W7Co6 (space group R-3m), +2.4% biaxial strain in the (10-10) plane; HSEsol; calculated band gap 0.00 eV
gallium(III) selenide (space group P61), (10-10)-plane biaxial strain: -0.5%; DFT-r2SCAN; electron effective mass 0.18 electron masses